Relaxed structures from a DFT study of CH3 adsorbed on Ru(10-15) precovered with 1.8 PhEt per nm²

They can include metastable forms and reference structures, such as a clean host or a free molecule. Learned potentials proposed many of the starting structures, and made any amorphous part.

A slab (C25H33Ru100), relaxed in rev-vdW-DF2 with the first 50 atoms held:
158
Lattice="14.2115 0 0 -6.4626 11.9131 0 0 0 25" pbc="T T F"
Ru 7.378 0.919 6
Ru 6.086 3.301 6
Ru 4.793 5.684 6
Ru 3.501 8.067 6
Ru 2.208 10.449 6
Ru 0.273 0.148 6.134
Ru -1.02 2.53 6.134
Ru -2.312 4.913 6.134
Ru -3.605 7.296 6.134
Ru -4.897 9.678 6.134
Ru 4.793 1.058 6.803
Ru 3.501 3.441 6.803
Ru 2.208 5.824 6.803
Ru 0.916 8.206 6.803
Ru -0.377 10.589 6.803
Ru 11.899 0.287 6.937
Ru 10.607 2.67 6.937
Ru 9.314 5.053 6.937
Ru 8.022 7.435 6.937
Ru 6.729 9.818 6.937
Ru 2.208 1.198 7.607
Ru 0.916 3.581 7.607
Ru -0.377 5.963 7.607
Ru -1.669 8.346 7.607
Ru -2.962 10.729 7.607
Ru 9.314 0.427 7.741
Ru 8.022 2.81 7.741
Ru 6.729 5.192 7.741
Ru 5.437 7.575 7.741
Ru 4.144 9.957 7.741
Ru -0.377 1.338 8.411
Ru -1.669 3.72 8.411
Ru -2.962 6.103 8.411
Ru -4.254 8.485 8.411
Ru -5.547 10.868 8.411
Ru 6.729 0.567 8.544
Ru 5.437 2.949 8.544
Ru 4.144 5.332 8.544
Ru 2.852 7.714 8.544
Ru 1.559 10.097 8.544
Ru 11.25 1.477 9.214
Ru 9.957 3.86 9.214
Ru 8.665 6.242 9.214
Ru 7.372 8.625 9.214
Ru 6.08 11.008 9.214
Ru 4.144 0.706 9.348
Ru 2.852 3.089 9.348
Ru 1.559 5.471 9.348
Ru 0.267 7.854 9.348
Ru -1.026 10.237 9.348
Ru 8.671 1.625 10.007
Ru 7.381 4 10.008
Ru 6.082 6.388 10.015
Ru 4.787 8.764 10.026
Ru 3.499 11.152 10.005
Ru 1.569 0.849 10.129
Ru 0.275 3.231 10.116
Ru -1.011 5.622 10.131
Ru -2.306 7.998 10.117
Ru -3.6 10.381 10.129
Ru 6.081 1.758 10.775
Ru 4.791 4.148 10.78
Ru 3.492 6.52 10.778
Ru 2.208 8.911 10.775
Ru 0.915 11.295 10.781
Ru 13.18 0.979 10.918
Ru 11.894 3.356 10.922
Ru 9.314 8.132 10.948
Ru 10.588 5.759 10.952
Ru 8.012 10.495 10.958
Ru 3.488 1.886 11.62
Ru 2.183 4.266 11.643
Ru 0.885 6.654 11.611
Ru -0.398 9.026 11.65
Ru -1.689 11.423 11.645
Ru 10.577 1.11 11.736
Ru 9.288 3.494 11.729
Ru 7.992 5.87 11.718
Ru 6.708 8.277 11.702
Ru 5.415 10.646 11.711
Ru -0.431 4.438 12.33
Ru -1.693 6.77 12.327
Ru -2.949 9.193 12.314
Ru -4.276 11.532 12.328
Ru 0.873 2.042 12.376
Ru 2.799 10.803 12.449
Ru 7.954 1.254 12.468
Ru 6.706 3.642 12.451
Ru 5.403 5.976 12.458
Ru 4.118 8.408 12.567
Ru 12.534 2.222 13.124
Ru 11.285 4.586 13.066
Ru 7.425 11.746 13.126
Ru 4.182 3.776 13.243
Ru 10.036 6.947 13.168
Ru 8.744 9.327 13.165
Ru 0.284 10.992 13.215
Ru 5.479 1.417 13.278
Ru 2.863 6.089 13.279
Ru 1.514 8.645 13.307
C 0.848 2.165 14.602
H 7.303 6.527 14.623
C 4.048 9.066 14.719
H 1.822 2.635 14.788
C -0.328 3 14.826
C 8.189 7.128 14.845
H 5.683 7.653 14.809
C 4.603 7.755 14.752
H 4.732 9.919 14.781
C 0.719 0.744 14.924
H -0.164 4.083 14.926
H -1.729 9.258 14.955
H 9.781 2.388 15.133
C 4.903 2.484 15.061
C 8.055 8.547 15.059
H 1.633 0.217 15.192
C 12.495 1.039 15.213
H 4.516 3.548 15.216
C 9.384 6.432 15.163
C 3.801 6.613 15.16
C 2.661 9.296 15.154
H -2.91 11.408 15.232
H 2.874 11.431 15.222
C 13.66 0.18 15.251
C 12.628 2.465 15.269
H 11.5 4.299 15.27
H 9.356 5.357 15.341
H 7.076 8.964 15.303
C 2.398 6.811 15.36
C -3.638 7.207 15.365
C 1.846 8.149 15.413
C -4.965 9.289 15.373
H 0.375 11.134 15.377
H 11.53 0.595 15.461
C -3.71 8.628 15.461
H 4.167 1.83 15.56
H 5.854 2.494 15.619
H 4.313 5.761 15.609
H -2.707 6.717 15.659
H 1.807 6.006 15.808
C -2.442 9.371 15.801
H -5.051 10.293 15.78
H 7.122 11.135 15.772
C 11.582 3.363 15.891
H 0.886 8.28 15.922
C 2.457 10.627 15.858
C 10.201 2.744 16.089
C -2.6 10.85 16.13
C 1.043 10.995 16.263
H 9.504 3.482 16.512
H -1.643 11.277 16.456
H -1.966 8.839 16.647
H 7.489 0.044 16.797
H 10.244 1.899 16.793
H 3.088 10.597 16.771
H 11.97 3.73 16.862
H 0.574 10.233 16.903
H -3.331 11.02 16.935

A slab (C25H33Ru100), relaxed in rev-vdW-DF2 with the first 50 atoms held:
158
Lattice="14.2115 0 0 -6.4626 11.9131 0 0 0 25" pbc="T T F"
Ru 7.378 0.919 6
Ru 6.086 3.301 6
Ru 4.793 5.684 6
Ru 3.501 8.067 6
Ru 2.208 10.449 6
Ru 0.273 0.148 6.134
Ru -1.02 2.53 6.134
Ru -2.312 4.913 6.134
Ru -3.605 7.296 6.134
Ru -4.897 9.678 6.134
Ru 4.793 1.058 6.803
Ru 3.501 3.441 6.803
Ru 2.208 5.824 6.803
Ru 0.916 8.206 6.803
Ru -0.377 10.589 6.803
Ru 11.899 0.287 6.937
Ru 10.607 2.67 6.937
Ru 9.314 5.053 6.937
Ru 8.022 7.435 6.937
Ru 6.729 9.818 6.937
Ru 2.208 1.198 7.607
Ru 0.916 3.581 7.607
Ru -0.377 5.963 7.607
Ru -1.669 8.346 7.607
Ru -2.962 10.729 7.607
Ru 9.314 0.427 7.741
Ru 8.022 2.81 7.741
Ru 6.729 5.192 7.741
Ru 5.437 7.575 7.741
Ru 4.144 9.957 7.741
Ru -0.377 1.338 8.411
Ru -1.669 3.72 8.411
Ru -2.962 6.103 8.411
Ru -4.254 8.485 8.411
Ru -5.547 10.868 8.411
Ru 6.729 0.567 8.544
Ru 5.437 2.949 8.544
Ru 4.144 5.332 8.544
Ru 2.852 7.714 8.544
Ru 1.559 10.097 8.544
Ru 11.25 1.477 9.214
Ru 9.957 3.86 9.214
Ru 8.665 6.242 9.214
Ru 7.372 8.625 9.214
Ru 6.08 11.008 9.214
Ru 4.144 0.706 9.348
Ru 2.852 3.089 9.348
Ru 1.559 5.471 9.348
Ru 0.267 7.854 9.348
Ru -1.026 10.237 9.348
Ru 8.668 1.621 10.015
Ru 7.372 3.997 10.025
Ru 6.085 6.385 10.006
Ru 4.794 8.773 10.009
Ru 3.504 11.147 10.009
Ru 1.575 0.857 10.131
Ru 0.28 3.233 10.117
Ru -1.012 5.617 10.131
Ru -2.308 7.996 10.13
Ru -3.604 10.376 10.113
Ru 6.08 1.75 10.775
Ru 4.794 4.143 10.776
Ru 3.501 6.526 10.781
Ru 2.214 8.908 10.781
Ru 0.905 11.29 10.774
Ru 11.899 3.368 10.948
Ru 9.303 8.126 10.917
Ru 8.015 10.504 10.921
Ru 13.173 0.995 10.952
Ru 10.598 5.73 10.96
Ru 3.467 1.891 11.61
Ru 0.9 6.657 11.644
Ru -0.4 9.052 11.624
Ru -1.698 11.415 11.639
Ru 10.576 1.104 11.719
Ru 9.294 3.512 11.701
Ru 2.188 4.263 11.652
Ru 8.001 5.878 11.712
Ru 6.697 8.257 11.738
Ru 5.411 10.643 11.73
Ru 0.893 2.005 12.327
Ru -0.362 4.43 12.313
Ru -1.689 6.767 12.33
Ru -4.312 11.585 12.329
Ru -3.005 9.19 12.374
Ru 2.836 10.78 12.449
Ru 7.985 1.199 12.461
Ru 5.385 6.033 12.45
Ru 4.098 8.396 12.464
Ru 6.706 3.633 12.566
Ru 10.01 6.983 13.126
Ru 8.655 9.368 13.123
Ru 7.407 11.735 13.065
Ru 12.624 2.185 13.17
Ru 11.333 4.563 13.165
Ru 2.873 6.223 13.213
Ru 1.578 8.563 13.244
Ru 5.445 1.319 13.274
Ru 4.104 3.874 13.31
Ru 0.318 10.928 13.275
H 9.914 1.754 14.634
C -3.041 9.322 14.6
C 6.649 4.254 14.726
H 8.269 2.822 14.814
C 7.189 2.937 14.76
H 7.343 5.1 14.791
H -2.072 9.801 14.785
C -4.224 10.148 14.828
C 10.795 2.363 14.852
H 0.853 4.54 14.932
C -3.157 7.9 14.923
H -4.068 11.231 14.932
C 10.648 3.783 15.061
H 5.894 9.509 15.11
C 1.015 9.918 15.058
C 11.996 1.679 15.173
C 6.375 1.804 15.165
C 5.265 4.499 15.161
H 5.474 6.634 15.205
H -0.313 6.692 15.242
H -2.238 7.381 15.188
C 8.617 8.174 15.213
H 1.687 8.993 15.183
H 9.665 4.191 15.303
C 9.789 7.326 15.251
C 8.736 9.601 15.269
H 7.601 11.429 15.276
H 11.977 0.606 15.362
C 4.973 2.017 15.362
C -1.032 2.466 15.361
C 4.437 3.361 15.417
C -2.378 4.536 15.374
H 2.97 6.277 15.395
C -1.116 3.887 15.456
H 7.655 7.721 15.457
H 6.872 0.938 15.605
H -0.095 1.984 15.649
H 0.099 9.684 15.629
H 1.608 10.685 15.583
H 4.371 1.217 15.803
C 0.148 4.641 15.788
H -2.47 5.54 15.779
H 9.722 6.367 15.772
H 3.477 3.502 15.924
C 5.068 5.834 15.855
C 7.682 10.489 15.891
C -0.012 6.116 16.134
C 6.302 9.863 16.071
C 3.657 6.2 16.273
H 0.943 6.536 16.474
H 5.596 10.596 16.489
H 0.64 4.105 16.623
H 5.711 5.817 16.76
H 3.635 7.186 16.762
H 6.341 9.015 16.772
H -0.749 6.277 16.936
H 8.06 10.849 16.869
H 3.214 5.461 16.957

A slab (C25H33Ru100), relaxed in rev-vdW-DF2 with the first 50 atoms held:
158
Lattice="14.2115 0 0 -6.4626 11.9131 0 0 0 25" pbc="T T F"
Ru 7.378 0.919 6
Ru 6.086 3.301 6
Ru 4.793 5.684 6
Ru 3.501 8.067 6
Ru 2.208 10.449 6
Ru 0.273 0.148 6.134
Ru -1.02 2.53 6.134
Ru -2.312 4.913 6.134
Ru -3.605 7.296 6.134
Ru -4.897 9.678 6.134
Ru 4.793 1.058 6.803
Ru 3.501 3.441 6.803
Ru 2.208 5.824 6.803
Ru 0.916 8.206 6.803
Ru -0.377 10.589 6.803
Ru 11.899 0.287 6.937
Ru 10.607 2.67 6.937
Ru 9.314 5.053 6.937
Ru 8.022 7.435 6.937
Ru 6.729 9.818 6.937
Ru 2.208 1.198 7.607
Ru 0.916 3.581 7.607
Ru -0.377 5.963 7.607
Ru -1.669 8.346 7.607
Ru -2.962 10.729 7.607
Ru 9.314 0.427 7.741
Ru 8.022 2.81 7.741
Ru 6.729 5.192 7.741
Ru 5.437 7.575 7.741
Ru 4.144 9.957 7.741
Ru -0.377 1.338 8.411
Ru -1.669 3.72 8.411
Ru -2.962 6.103 8.411
Ru -4.254 8.485 8.411
Ru -5.547 10.868 8.411
Ru 6.729 0.567 8.544
Ru 5.437 2.949 8.544
Ru 4.144 5.332 8.544
Ru 2.852 7.714 8.544
Ru 1.559 10.097 8.544
Ru 11.25 1.477 9.214
Ru 9.957 3.86 9.214
Ru 8.665 6.242 9.214
Ru 7.372 8.625 9.214
Ru 6.08 11.008 9.214
Ru 4.144 0.706 9.348
Ru 2.852 3.089 9.348
Ru 1.559 5.471 9.348
Ru 0.267 7.854 9.348
Ru -1.026 10.237 9.348
Ru 8.665 1.613 10.027
Ru 7.377 4.003 10.004
Ru 6.09 6.393 10.01
Ru 4.8 8.763 10.005
Ru 3.498 11.153 10.008
Ru 1.567 0.85 10.116
Ru 0.279 3.235 10.133
Ru -1.018 5.608 10.124
Ru -2.307 7.998 10.114
Ru -3.596 10.387 10.13
Ru 6.085 1.762 10.772
Ru 4.802 4.14 10.784
Ru 3.502 6.537 10.784
Ru 2.205 8.905 10.788
Ru 0.909 11.285 10.783
Ru 13.191 0.985 10.949
Ru 10.59 5.745 10.917
Ru 9.307 8.121 10.924
Ru 11.89 3.345 10.958
Ru 8.004 10.524 10.953
Ru 3.471 1.869 11.638
Ru 2.178 4.268 11.633
Ru 0.878 6.665 11.639
Ru -0.399 9.037 11.645
Ru -1.703 11.417 11.607
Ru 10.585 1.129 11.702
Ru 9.289 3.497 11.714
Ru 7.998 5.869 11.736
Ru 6.71 8.268 11.725
Ru 5.411 10.634 11.715
Ru 0.929 2.047 12.314
Ru -0.402 4.384 12.33
Ru -3.011 9.206 12.328
Ru -4.279 11.533 12.327
Ru 6.71 3.63 12.445
Ru -1.713 6.801 12.363
Ru 5.391 6.009 12.495
Ru 4.104 8.424 12.456
Ru 2.826 10.75 12.451
Ru 7.99 1.254 12.579
Ru 11.299 4.6 13.126
Ru 9.947 6.988 13.133
Ru 8.704 9.353 13.068
Ru 12.626 2.181 13.168
Ru 4.14 3.835 13.211
Ru 2.874 6.186 13.22
Ru 1.626 8.553 13.218
Ru 7.451 11.712 13.168
Ru 5.369 1.477 13.286
Ru 0.297 10.85 13.296
C 4.551 5.575 14.625
C -1.671 6.919 14.575
H 4.709 11.367 14.62
H -0.683 7.362 14.739
C 8.432 0.627 14.771
C 7.842 1.924 14.755
H 8.494 2.8 14.819
H 5.531 6.096 14.755
C -2.823 7.782 14.794
C 12.07 0.029 14.851
H 9.516 0.569 14.852
H 2.186 2.054 14.876
C -1.829 5.504 14.906
H -2.636 8.863 14.873
C 11.965 1.447 15.084
C 6.438 2.078 15.127
H 3.794 6.231 15.149
H 1.102 4.255 15.236
H 4.617 4.629 15.224
H -0.921 4.963 15.168
C 9.957 5.859 15.23
H 7.28 7.362 15.205
C 6.788 11.216 15.16
C 1.224 11.351 15.208
H 10.996 1.878 15.341
C 11.103 4.972 15.253
C 10.128 7.284 15.265
H 9.081 9.16 15.305
H 6.736 10.141 15.333
C 0.245 0.051 15.365
C 5.654 0.91 15.382
C 0.209 1.473 15.449
C -1.033 2.164 15.373
H 1.258 8.396 15.405
C -0.197 11.512 15.364
H 6.119 3.044 15.52
H 8.99 5.441 15.512
H 2.995 10.187 15.542
H -5.298 11.455 15.659
C 1.508 2.179 15.751
H -1.087 3.172 15.777
H 11.016 4.02 15.784
H -0.771 10.695 15.814
H 4.677 1.016 15.864
C 9.141 8.222 15.923
C 2.023 10.359 16.038
C 1.427 3.659 16.105
C 7.742 7.663 16.159
C 1.38 9.01 16.329
H 2.422 4.03 16.392
H 2.001 1.621 16.569
H 7.098 8.417 16.633
H 7.769 6.791 16.83
H 0.381 9.1 16.783
H 0.745 3.849 16.949
H -4.637 8.564 16.884
H 2.013 8.418 17.005
H 2.25 10.856 17.003
